{"formula": "FePd₂PtNi₄", "sg": "P4mm, #99", "case": "constrained to the FeCo₂PtNi₄ lattice", "xc": "r²SCAN", "magnetic moment per atom [μ_B/atom]": 0.86}
{"formula": "FePtPdNi", "sg": "Pmmm", "case": "-3.6% biaxial strain in the (001) plane, other dimensions held", "xc": "LDA (VWN)", "magnetic moment per atom [μ_B/atom]": 1.10}
{"formula": "CeC3O6H3", "sg": "R3m", "case": "+2% biaxial strain in the (0001) plane", "xc": "r²SCAN", "magnetic moment per atom [μ_B/atom]": 0.08}
{"formula": "Mn₃Ge", "sg": "Pm-3n, #223", "case": "+2% strain along [001], no Poisson relaxation", "xc": "PBEsol", "magnetic moment per atom [μ_B/atom]": 0.62, "measured": "unstrained Mn3Ge (D0_22, I4/mmm): saturation moment per atom = 0.23 μB (298 K, composition Mn3.4Ge)"}